Calculated properties

| crystal | symmetry | system | method | remark | result |
|---|---|---|---|---|---|
| SiBr3CH3/MoSi2(110) (tetragonal phase, Mo/Si-terminated) | - | - | optB88-vdW//rev-vdW-DF2 | the same calculation in rev-vdW-DF2 missed its lab check on binding energies | harmonic free energy of adsorption at 10 Pa (200 °C) -1.00 eV; harmonic free energy of adsorption at 10 Pa (300 °C) -0.73 eV; harmonic free energy of adsorption at 10 Pa (400 °C) -0.47 eV |
| amorphous SiO2 with 4.1 OH/nm² | - | reaction O-H* + MoO2Cl2 → O-MoO2Cl* + HCl at a full inhibitor layer of pivalic acid (bound by tBuCOOH + OH* → C5H9O2* + H2O; 2.8 per nm²), surface cell area 1.45 nm² | HSE06-D3(BJ)//r2SCAN+rVV10 | not checked against measurements; one patch of a glass that a learned potential made; the slab has a lower form | transition-state energy (relative to the separated reactants) 0.02 eV; activation barrier (from the adsorbed state) 0.72 eV; reaction energy (from the separated reactants to the adsorbed products) -0.19 eV; reaction energy (from the separated reactants to the separated products) -0.33 eV |
| gas-phase DI process e⁻ + CuCl(PH3) → 2e⁻ + CuCl⁺ + PH3 | - | - | B2GP-PLYP-D3(BJ)//ωB97X-D3(BJ) | not checked against measurements | thermochemical threshold energy at 0 K 12.00 eV |
| GaMe3 adsorbed on θ-TaN(0001), with a full layer of NH in the places of the next N | - | molecular adsorption, coverage 1.12 nm⁻² | r2SCAN+rVV10 | an idealized termination | net Bader charge on the adsorbate -0.01 e; work function change on adsorption 0.17 eV |
| wurtzite GaN with Y on 50% of the cation sites | - | stress-free, one quasi-random Ga24Y24N48 cell, single domain | PBEsol | not checked against measurements | piezoelectric constant e33 2.60 C/m²; piezoelectric constant e31 -0.67 C/m²; piezoelectric constant e15 -0.21 C/m²; piezoelectric constant e31,f of a clamped film -2.54 C/m² |
| N–Fe pair (neutral atoms, isolated) | - | lowest electronic state found, head-on collision, vs. center-of-mass energy | scalar-relativistic Hartree-Fock | not checked against measurements | distance of closest approach (at 10 eV) 1.183 Å; distance of closest approach (at 30 eV) 0.932 Å; distance of closest approach (at 100 eV) 0.711 Å; distance of closest approach (at 300 eV) 0.540 Å; distance of closest approach (at 1000 eV) 0.3566 Å; distance of closest approach (at 3000 eV) 0.2213 Å |
| gaseous CH3CF2⁺ | - | singlet, cation of: 1,1-difluoroethyl radical | ωB97X-D3(BJ) | - | Hirshfeld charge on each F atom 0.11 e; Hirshfeld charge on the C atom that bears no H 0.42 e; Hirshfeld charge on the CH3 group 0.36 e |
| Si2N2O | Cmc21 | Al on Si's site next to interstitial H, charge +1, spin 1/2, about C1 symmetry, nucleus: N with 2 Si at 1.77 Å and 1 Al at 1.88 Å, with the most spin | PBEsol on HSE06 geometries | - | isotropic ¹⁴N hyperfine coupling a 9.21 MHz; axial ¹⁴N hyperfine coupling b (A∥ = a + 2b) 18.9 MHz; quadrupole coupling eQVzz/h of ¹⁴N 1.58 MHz; net spin on the atom (in its Voronoi cell) 0.411 electrons |
| bare Rh(111) | - | O atom (bonded to 2 O, and to Rh of the surface) of intact adsorbed O3, coverage 1.01 per nm² | PBEsol ΔSCF on r2SCAN+rVV10 geometries | not checked against measurements; at best metastable, as a reacted form is lower | core-level O 1s binding-energy shift (relative to O bonded to 2 O in gaseous O3, after adding the adsorbate-free surface's work function) -8.80 eV |
| the reaction Ru(cymene)(tmm)(g) + 4 H2(g) → Ru(s) + 7 C2H4(g) | - | cymene: p-cymene, tmm: trimethylenemethane | CCSD(T) with measured sublimation enthalpies | - | reaction enthalpy at 298 K 2.12 eV |
| α-Al2O3 (0001) surface without adsorbates | - | etch step Br2(g) → Br (on 1 Al) + Br (on 1 O) (Br2 breaking its Br-Br bond), cell area 1.37 nm² | r2SCAN+rVV10 | - | highest occupied level of the slab (before the step, relative to vacuum) -6.70 eV; lowest unoccupied level of the slab (before the step, relative to vacuum) -1.34 eV; change in the cell's outward dipole (with the products adsorbed, from the surface before the step) -0.68 e Å |
| pristine W(110) | - | ordered monolayer of the alkyne C12H5F17 (R-C≡CH → RCC* + ½ H2, R = 1H,1H,2H,2H-perfluorodecyl), surface density 2.36 molecules per nm², 1 in each cell | rev-vdW-DF2 | this kind of calculation missed its lab check; such changes were mostly too negative | change in work function on coating -0.07 eV |
| the gas-phase dissociative ionization e⁻ + SiH2(iPr) → SiH(iPr)⁺ + H + 2 e⁻ | - | - | r2SCAN-D4//ωB97X-D3(BJ) | not checked against measurements | thermochemical threshold energy at 0 K 10.70 eV |
| P–As pair (neutral atoms, isolated) | - | lowest state found, referenced to the free atoms | scalar-relativistic Hartree-Fock | not checked against measurements | interaction energy (0.5 Å apart) 1000.0 eV; interaction energy (0.6 Å apart) 562.6 eV; interaction energy (0.7 Å apart) 322.6 eV; interaction energy (0.8 Å apart) 196.9 eV; interaction energy (0.9 Å apart) 126.8 eV; interaction energy (1 Å apart) 84.24 eV |
| AlN(0001), with NH2 on three in four of the top Al atoms and NH3 on the rest | - | reaction N-H* + Ru(EtCp)2 → N-Ru(EtCp)* + EtCpH (Ru(EtCp)2 = bis(ethylcyclopentadienyl)ruthenium), 1.00 nm² cell, gas at 10 Pa | transition-state theory on HSE06-D3(BJ)//r2SCAN+rVV10 | r2SCAN+rVV10 missed its lab check on sticking probabilities; a lower path may exist; crowded by its periodic images; the polar slab has an unscreened field | Arrhenius activation energy of the reaction from the adsorbed state (250 °C) 3.58 eV; log10 of the rate constant of the reaction from the adsorbed state in s⁻¹ (250 °C) -21.5 |
| amorphous InGaZnO4 quenched at 270 K/ps | - | O atom (bonded to 1 Ga and 2 Zn; to 2 Ga and 2 Zn without the defect; 3.38 Å from the defect) at an O vacancy (charge +2; the missing O was bonded to 1 In and 2 Zn; nearest metals Zn at 2.6 Å, Zn at 2.7 Å, In at 3.1 Å, Zn at 3.5 Å and Ga at 3.6 Å) | r2SCAN | not checked against measurements; a learned potential made the glass; includes a lasting rearrangement of the glass; without the cell's charged background, about 0.2 eV higher per unit of positive charge; with the core hole its sign may differ | initial-state O 1s binding-energy shift (relative to its element's mean in the defect-free film) 0.33 eV; initial-state O 1s binding-energy shift (relative to the same atom without the defect) -0.62 eV |
| perovskite SrHfO3 with 1 Al_Hf and 1 Nb_Hf substitutions in 8 formula units | - | most stable of the configurations tested, unstressed P-1 structure | DD-PBE0 on r2SCAN+rVV10 geometries | not checked against measurements | calculated band gap 4.94 eV |
| polar orthorhombic (space group No. 29) Hf0.5Zr0.5O2 co-substituted with Gd (12.5% of cation sites) and Ge (6.25% of cation sites) plus compensating O-site vacancies (3.12% of O sites) | - | zero pressure, one Hf13Zr13Gd4Ge2O62 SQS | r2SCAN | - | mean static permittivity (at fixed strain) 24.2; static permittivity along the long axis a (at fixed strain) 21.2; static permittivity along b (at fixed strain) 25.4; static permittivity along the polar axis c (at fixed strain) 25.8 |
| NiAl(110) (clean surface) | - | surface Ni atom (bonded to 6 Al and 4 Ni, and to As of the adsorbate; level with the adsorbate-free surface's top heavy atom) beside intact adsorbed AsH3, surface coverage 1.08 nm⁻² | r2SCAN+rVV10 | at best metastable, as a reacted form is lower | shortest bond length Ni-Al 2.51 Å; longest bond length Ni-Al 2.52 Å; bond length Ni-Ni 2.91 Å; bond length Ni-As (to the adsorbate) 2.30 Å |
| [MoO3F(H2O)]⁻ anion in water | - | distorted trigonal bipyramidal, singlet | ωB97M-V/SMD//B3LYP-D4 with no outer waters | - | Wiberg bond order from Mo to F 0.53; lowest Wiberg bond order from Mo to oxo 1.50; highest Wiberg bond order from Mo to oxo 1.54; Wiberg bond order from Mo to water 0.11 |
| reaction MoO2Cl2(g) + H2O(g) → Mo(s) + 3/2 O2(g) + 2 HCl(g) | - | - | optB88-vdW//rev-vdW-DF2 | this method missed its lab check, putting depositions too far uphill | electronic reaction energy 8.00 eV; reaction free energy with each gas at 1 bar (200 °C) 6.90 eV; reaction free energy with each gas at 1 bar (300 °C) 6.72 eV; reaction free energy with each gas at 1 bar (400 °C) 6.53 eV |
| bare Cu(111) surface | - | reaction Ru(EtCp)2 → C14H17Ru* + H* (by C-H scission; Ru(EtCp)2 = bis(ethylcyclopentadienyl)ruthenium) at a full inhibitor layer of 1-hexyne (bound by BuCCH → C6H9* + ½ H2; 6.1 per nm²), A = 1.48 nm², P = 10 Pa | transition-state theory on rev-vdW-DF2//r2SCAN+rVV10 | not checked against measurements; a surface atom is drawn up, over an unknown barrier; from a constrained structure, not a true saddle; with estimated vibrations | Arrhenius activation energy of the reaction from the adsorbed state (250 °C) 4.28 eV; log10 of the rate constant of the reaction from the adsorbed state in s⁻¹ (250 °C) -27.3; log10 of the reaction probability per collision (250 °C) -43.2 |
| MeSH adsorbed on bare Cu2O(111) | - | coverage 0.81 per nm², intact | r2SCAN+rVV10 | - | shortest bond from adsorbate S to surface Cu 2.16 Å; largest change in S-H bond length on adsorption 0.013 Å; largest change in S-C bond length on adsorption 0.008 Å; largest change in C-H bond length on adsorption 0.001 Å |
| rock salt AlN with Ca on 25% of the cation sites and Zr on 25% of the cation sites | - | stress-free, one quasi-random Al24Ca12Zr12N48 cell | r2SCAN+rVV10 | - | effective coordination number of N 4.4; mean bond length of N 2.108 Å |